First-principles data

Crystal & Symmetry & Method & Result \\
\hline
Nb1 O4 V1 & Pmmm, no. 47 & SevenNet-l3i5 (machine-learned potential) & average volume per atom 11.7 Å³ per atom \\
ordered W$_{0.375}$Mo$_{0.625}$ & Cmm2, no. 35 & DFT-r2SCAN & distance from tungsten to the furthest atom in its first coordination sphere 2.746 Å \\